{"compound": "Ba2PdAu", "space_group": "P21/m, no. 11", "method": "DFT (r2SCAN)", "volume per atom [Å3/atom]": 32.3}
{"compound": "CeTe", "space_group": "Fm-3m", "method": "DFT (PBE)", "mass density [g/cm³]": 6.86, "energy above the convex hull of competing phases [meV/atom]": -149, "cohesion energy [eV per atom]": 4.78, "electronic DOS g(EF) [per eV per atom]": 3.20}
{"compound": "HfAsSe", "space_group": "P4/nmm, no. 129", "method": "r2SCAN+rVV10", "formation enthalpy [eV per atom]": -1.07}
{"compound": "PaGeTe", "space_group": "P4/nmm, no. 129", "method": "DFT (r2SCAN)", "volume per atom [Å3/atom]": 25.6}
{"compound": "Y-doped Cu Σ5(100) twist grain boundary", "method": "VASP (PBEsol)", "work per unit area to separate the interface into two free surfaces [J m⁻²]": 2.50, "solute segregation energy [eV per solute]": -1.55, "segregation energy for the most loosely bound solute [eV]": -1.55, "dilation perpendicular to the boundary plane [Å]": 1.03}
{"compound": "cubic inverse perovskite Ca3SiO", "method": "DFT (r2SCAN)", "mass density [g/cm³]": 2.64, "energy above the convex hull of competing phases [meV/atom]": -25, "cohesion energy [eV per atom]": 4.39}
{"compound": "sulfur-doped CuI with a dopant concentration of 10^17 cm⁻³, grown at 350 °C with anion share 0.77 and a hydrogen partial pressure of 10^0 bar", "method": "VASP (PBEsol with hybrid band edges)", "remark": "hydrogen from H2 or its compound with the anion, whichever gives it the lower chemical potential", "log10 hole carrier concentration (cm-3)": 19.17, "log₁₀(compensating charge density/cm⁻³)": 18.12, "log₁₀(solubility/cm⁻³)": 18.44, "supersaturation Δμ [eV]": -0.0909}
{"compound": "MgRh2Ge", "space_group": "Pnma, no. 62", "method": "DFT (r2SCAN)", "formation enthalpy [eV per atom]": -0.55}
{"compound": "H/Si1Ge2Si1/CH3 slab with −3% strain and hole doping of 16.5×10¹² cm⁻²", "method": "DFT (r2SCAN)", "Stark-induced change in the band gap [meV]": -34}
{"compound": "SnSi2O6", "space_group": "C2/c, no. 15", "method": "r2SCAN+rVV10", "magnetic moment [Bohr magnetons per atom]": 0.00}
{"compound": "GaAs grown at 1000 °C (anion share 0) with Be at a doping level of 10^18.85 cm⁻³", "method": "Our DFT code (r2SCAN)", "remark": "an upper limit", "log₁₀(compensating charge density/cm⁻³)": 12}
{"compound": "BaHgI", "space_group": "R-3m", "method": "vdW-DF-cx", "mass density [g/cm³]": 6.74, "energy above the convex hull of competing phases [meV/atom]": 121, "electronic DOS g(EF) [per eV per atom]": 0.19}